| formula | space group | method | states at the Fermi level [per eV per atom] |
|---|---|---|---|
| trigonal Zr2PI2 | P-3m1, No. 164 | r2SCAN+rVV10 | 0.23 |
| tetragonal Pd5Cu4Au | P4/mmm, No. 123 | r2SCAN | 0.59 |
| tetragonal TaPtAl | I4mm, No. 107 | r2SCAN | 0.34 |
| trigonal Sc2MnZn6 | P-3m1, No. 164 | r2SCAN | 0.61 |
| hexagonal BaRh6B4 | P6/mmm, No. 191 | r2SCAN | 0.26 |
| orthorhombic Sc14ZrNb | Amm2, No. 38 | r2SCAN | 0.87 |
| trigonal Ba3InSn8 | P3m1, No. 156 | r2SCAN | 0.33 |
| ScZrFe2Si2C | Cm | r2SCAN | 0.41 |
| HfTiN | Cmmm | r2SCAN | 0.42 |
| Mg2Ir3Al9 | Cmcm | r2SCAN | 0.31 |
| La2Rh4Zn3 | Cmce | r2SCAN | 0.39 |
| Ca2ZnSb | Amm2 | r2SCAN+rVV10 | 0.24 |
| monoclinic Au8Sn2Si | C2/m, No. 12 | r2SCAN | 0.33 |
| cubic MnNiPtAl | F-43m, No. 216 | r2SCAN | 0.61 |
| trigonal Ti8Sn4ON3 | P-3m1, No. 164 | r2SCAN | 0.77 |
| trigonal SrPt2ZnGa2 | P-3m1, No. 164 | r2SCAN | 0.39 |